Calculated properties

formula	space group	system	functional	remark	result	expt.
NiAuIn2	P2/m, monoclinic	(100) in-plane biaxial strain of +0.75%	PET-OMat-S (machine-learned potential)	-	cell volume per atom 20.5 Å³/atom	-
WMoS2Se2	Pm, monoclinic	(001) biaxial strain, ε∥ = -1.5%, ε⊥ = 0	GFN1-xTB (tight binding)	-	effective mass of electrons 0.70 m0	-
GaAlNSb	P3m1, trigonal	-	LDA	-	D(E) averaged from about 0.2 eV below to about 0.2 eV above EF 0.259 states/eV per atom	-
Mn2PCl	P3m1, trigonal	(11-20)-layered antiferromagnetic order	TPSS	-	total magnetic moment per atom 0.00 μB/atom	-
BaCaW2O8	I-4, tetragonal	with the lattice vectors of BaSrW2O8	HSE06@PBE	-	calculated bandgap energy 6.03 eV	-
TaNbO5	Pm, monoclinic	(001) in-plane biaxial strain of -0.8%	PET-OMAD-S (machine-learned potential)	-	cell volume per atom 13.6 Å³/atom	-
Sn5Si7	P3m1	+1.6% biaxial strain in the (10-10) plane	GFN1-xTB (tight binding)	-	cell volume per atom 26.5 Å³/atom	-
Mg3Hg2ZnSe6	P3m1, trigonal	-	PET-OMAD-S (machine-learned potential)	-	VRH shear modulus G 12.94 GPa; E_VRH 35.70 GPa; elastic stiffness coefficient c11 67.49 GPa; elastic stiffness coefficient c12 42.93 GPa; elastic stiffness coefficient c13 36.40 GPa; elastic stiffness coefficient c33 76.89 GPa	-
Pd3Co3Sn2	R-3m	-	PET-OMat-S (machine-learned potential)	-	cell volume per atom 15.0 Å³/atom	-
ZrMoN2	P-3m1, trigonal	-	MS2	doubtful: it includes the strain energy of another functional's geometry	formation energy per atom -0.89 eV per atom	-
Fe3Si	Pm-3m, cubic	with the lattice vectors of Fe3Ge	LDA	-	total magnetic moment per atom 1.43 μB/atom	unstrained Fe3Si (D0_3, Fm-3m): saturation moment per atom = 1.27 μB (6.5 K, bulk, prepared at 800 C)
Au4AgIn2Sn	Pmm2, orthorhombic	-2.25% uniaxial deformation along [100]	r²SCAN	-	calculated bandgap energy 0.00 eV	-
Be4SeTe3	P-4m2, tetragonal	-	PET-OMAD-S (machine-learned potential)	-	cell volume per atom 20.8 Å³/atom	-
Ru4SnSi3	R3, rhombohedral	-	PET-OMAD-S (machine-learned potential)	-	elastic stiffness coefficient c44 87.79 GPa; Hill-averaged Poisson ratio 0.305; isotropic aggregate VP 5.840 km/s; S-wave velocity of the polycrystalline material 3.094 km/s; Debye temperature (elastic) 427.8 K	-
Ga3PAsSb	P3m1, trigonal	-	PET-MAD-S 1.6 (machine-learned potential)	-	lowest q = 0 optical phonon frequency ν_opt (minus sign if imaginary) 53.23 1/cm	-
KAgB2H8	P3m1, trigonal	-	GGA-PBEsol	-	mass density 1.908 g/cm³; nearest-neighbor distance averaged over all atoms 1.393 Å; lattice constant a 4.430 Å; c 9.046 Å; avg. NN distance at the K site (7 neighbors) 2.494 Å	-
ZnSnN2	Pm, monoclinic	-	r²SCAN	-	cell volume per atom 13.6 Å³/atom	-
Ga10P8SbAs	Pm, monoclinic	-	PBE+D3	-	orientationally averaged effective hole mass (harmonic average) 0.189 m0	-
Gd2SiMoO8	I-4	-	GGA-PBEsol	-	cell volume per atom 11.8 Å³/atom	-
MgAg2In	Fm-3m, cubic	-	GGA-PBEsol	-	cell volume per atom 18.5 Å³/atom	-
Sc2AgCu	P4mm, tetragonal	-	PET-MAD-S 1.6 (machine-learned potential)	-	VRH shear modulus G 33.72 GPa; E_VRH 87.81 GPa; elastic stiffness coefficient c11 102.4 GPa; elastic stiffness coefficient c12 64.51 GPa; elastic stiffness coefficient c13 61.25 GPa; elastic stiffness coefficient c33 89.31 GPa	-
Sc3NSe3	P-62m, hexagonal	+1.5% uniaxial deformation along [11-20]	CHGNet 0.3.0 (machine-learned potential)	-	cell volume per atom 20.3 Å³/atom	-
TiWN2	P-6m2	at 4 GPa	LDA+SOC	-	D(E) averaged from about 0.2 eV below to about 0.2 eV above EF 0.458 states/eV per atom; avg. Fermi velocity vF 2.269 10⁵ m/s	-
GeSc2Se2Te2	I-4m2, tetragonal	(001) in-plane biaxial strain of -1.2%	TASK	-	orientationally averaged effective hole mass (harmonic average) 0.167 m0	-
Ta2Mo	P-3m1, trigonal	-	PET-OMAD-S (machine-learned potential)	-	cell volume per atom 16.8 Å³/atom	-
WSiC2	P63mc, hexagonal	(0001) biaxial strain, ε∥ = -3%, ε⊥ = 0	MACE-MPA-0 (machine-learned potential)	without LO-TO splitting	maximum zone-center phonon frequency (no LO-TO splitting) 788 1/cm	-
ErMn6Si3P	P-6m2, hexagonal	-	GGA-PBE	-	cell volume per atom 13.3 Å³/atom	-
GeSnO3	Pm-3m, cubic	-	vdW-DF-cx	-	Hill-averaged Poisson ratio 0.299; isotropic aggregate VP 6.630 km/s; S-wave velocity of the polycrystalline material 3.553 km/s; Debye temperature (elastic) 502.7 K	-
Ba2MnCoO6	P4/mmm, tetragonal	-	GGA-PBEsol	-	D(E) averaged from about 0.2 eV below to about 0.2 eV above EF 0.580 states/eV per atom; near-EF spin polarization 24.10 %; maximum site-projected spin moment 2.405 μB	-
Sn2SeTe	P4/mmm	-	GGA-PBEsol	-	mass density 6.391 g/cm³; nearest-neighbor distance averaged over all atoms 3.066 Å; lattice constant a 4.336 Å; c 6.135 Å; avg. NN distance at the Sn site (6 neighbors) 3.067 Å	-
TaWMo2N4	P3m1, trigonal	+0.5% uniaxial deformation along [0001]	vdW-DF-C09	-	D(E) averaged from about 0.4 eV below to about 0.4 eV above EF 0.412 states/eV per atom	-
Ag3Cu3Sn2	Pm, monoclinic	+1% uniaxial deformation along [100]	GGA-PBE	-	lattice constant a 4.993 Å; b-axis lattice constant 4.495 Å; c 6.133 Å; mass density 9.071 g/cm³; nearest-neighbor distance averaged over all atoms 2.736 Å; smallest first-neighbour distance of silver 2.736 Å	-